| compound | symmetry | case | theory | remark | result |
|---|---|---|---|---|---|
| Ge₃Si₂C | P3m1 | - | PET-OMAD-S (machine-learned potential) | - | formation energy 0.37 eV atom⁻¹ |
| HfZr₂TiMo₂O₁₂ | P1 | - | HSE06 | doubtful: it includes the strain energy of another functional's geometry | energy relative to the composition-weighted average of ZrTiMoO₆ and HfZrMoO₆ in their Cm forms -1.474 meV/atom |
| BaSrLa₂Co₄O₁₀ | I4/mmm | - | BEEF-vdW | - | net spin moment 0.58 μ_B/atom |
| Sr3CaZn2 | P4/mmm | (110) surface, 10.9 Å film | vdW-DF3-opt1 | doubtful: it includes the strain energy of another functional's geometry | surface energy per unit area 0.58 J m-2 |
| YScPd₄Sn₂ intermetallic | R3̄m | (112̄0) facet, film 11.6 angstroms in thickness | PBEsol | - | surface energy per unit area 1.21 J m-2 |
| ZrMnZn₂Cu₂ intermetallic | Imm2 | - | PET-OMat-S (machine-learned potential) | - | formation energy -0.12 eV atom⁻¹ |
| MgZnSSe | R3m | (11-20) surface, 6.0 Å film | PBEsol | - | surface energy per unit area 0.55 J m-2 |
| Sn7Ge3Si4 | P1 | neutral Ge vacancy (site 1 of 3), 42-atom cell | r2SCAN | doubtful: a label or description may not fit the structure that was computed | average DOS within approximately ±0.4 eV of the Fermi level 0.188 states/eV per atom |
| tantalum niobium carbide Ta₃NbC₄ | R3̄m | - | PBEsol | - | average DOS within approximately ±0.4 eV of the Fermi level 0.322 states/eV per atom; isotropic shear modulus μ (Hill approximation) 224.0 GPa; Young's modulus E in the Hill approximation 550.6 GPa; elastic stiffness c11 620.6 GPa; elastic stiffness c12 175.5 GPa; elastic stiffness c13 220.8 GPa |
| AgCu intermetallic | Cmmm | (0 0 1) facet, film 4.1 angstroms in thickness | r2SCAN | - | surface energy per unit area 1.33 J m-2 |
| V4GaGeC2 | P-6m2 | - | r2SCAN | - | average DOS within approximately ±0.2 eV of the Fermi level 0.503 states/eV per atom |
| Rb2CuVS4 | Fddd | (010) surface, 9.9 Å film | MACE-MPA-0 (machine-learned potential) | - | surface energy per unit area 0.25 J m-2 |
| tungsten aluminum oxide WAlO₄ | Cmmm | point defect B_O (next to 1 Al and 2 W), B doping level: 6.25% | r2SCAN | - | average DOS within approximately ±0.4 eV of the Fermi level 0.129 states/eV per atom |
| 1T-platinum(IV) selenide | - | point defect Ga_Pt, 1-in-9 replacement | r2SCAN+D3(BJ) | - | lattice parameter along the a axis 3.725 Å; c-axis lattice parameter 5.247 Å; mean dopant–neighbour distance over the 6 closest atoms 2.557 Å; per-atom volume change ΔV/V_0 -0.079 % |
| yttrium tin telluride Y₅SnTe₄ | I4/m | point defect Y_Te⁰, 30-atom simulation cell | HSE06 | - | average DOS within approximately ±0.4 eV of the Fermi level 0.411 states/eV per atom |
| silver mercury indium selenide AgHg₂InSe₄ | I4̄2m | - | r2SCAN | - | formation energy -0.39 eV atom⁻¹ |
| CdHg4Se2Te3 | I-4m2 | (100) surface, 4.5 Å film | AM05 | - | ionization potential 5.15 eV |
| ZrRhAl₅ intermetallic | P4/mmm | point defect Zn_Al (12-fold site), Zn doping level: 2.5% | r2SCAN+SOC | - | average DOS within approximately ±0.4 eV of the Fermi level 0.280 states/eV per atom |
| Ca₄Cu₃AgTe₄F₄ | I4̄2m | - | PBEsol | - | energy relative to the composition-weighted average of CaCuTeF and CaAgTeF in their P4/nmm forms 10.65 meV/atom |
| Bi₂InSb₃Te₉ | P3m1 | point defect Sn_Bi (site 1 of 2), 1-in-6 replacement | r2SCAN+rVV10 | - | calculated HOMO-LUMO gap 0.000 eV |
| Cd₂OTe(1 1 0) slab | I4̄2d | film 4.1 angstroms in thickness | N12-SX | doubtful: this k-mesh is coarse for a metal | electron affinity 3.21 eV |
| TaNbMoAl9 | Cm | neutral Al vacancy (next to 8 Al, 1 Mo and 3 Nb), 36-atom cell, from the pure elements | r2SCAN | - | ΔE_f 2.00 eV |
| TiNb intermetallic | Pm3̄m | - | r2SCAN | - | volume per atom 17.3 Å3/atom |
| TiGaAl intermetallic | I4₁/amd | - | PET-OMat-S (machine-learned potential) | without LO-TO splitting | maximum zone-center phonon frequency (no LO-TO splitting) 341 1/cm |
| digallium pentatelluride | Cmc2₁ | - | rev-vdW-DF2 | doubtful | hole effective mass (harmonic mean over directions) 0.307 m_0 |
| MoCu₄Ni₃ intermetallic | Pmm2 | - | r2SCAN | - | elastic-constant Debye temperature T_D 379.7 K |
| Fe₂Pt₂Ni₅ intermetallic | C2/m | (0 0 1) facet, film 12.5 angstroms in thickness | r2SCAN | - | average DOS within approximately ±0.2 eV of the Fermi level 0.852 states/eV per atom; degree of spin polarisation around E_F -66.06 %; largest single-site spin moment (m_max) 3.288 μB |
| NbCr₂ intermetallic | P6₃/mmc | (101̄0) facet, film 12.6 angstroms in thickness | SevenNet-0 (machine-learned potential) | - | surface energy per unit area 2.85 J m-2 |
| Ni₄Pd intermetallic | Immm | - | PBEsol | - | average DOS within approximately ±0.4 eV of the Fermi level 1.499 states/eV per atom; degree of spin polarisation around E_F -64.91 %; largest single-site spin moment (m_max) 0.712 μB |
| barium silver antimonide BaAg₂Sb₂ | Cmme | point defect Ca_Ba, 1-in-6 replacement | r2SCAN | - | average DOS within approximately ±0.4 eV of the Fermi level 0.282 states/eV per atom |
| KRbSn2SO2 | C2/m | - | HSE06 | - | calculated E_g 1.21 eV |
| Mg₅PtZn₄ intermetallic | P4/mmm | point defect Li_Mg (next to 6 Mg and 8 Zn), 1-in-20 replacement | HSE06 | - | energy of substitution -0.23 eV |